Computed values

| Compound | Space group | Functional | Aggregate compressional wave velocity VP [km s⁻¹] | Transverse acoustic velocity vT in polycrystalline form [km s⁻¹] | Debye temperature from elastic constants [K] |
|---|---|---|---|---|---|
| Mg3NBi | Pm-3m | PET-MAD-S 1.6 (machine-learned potential) | 4.885 | 2.952 | 377.8 |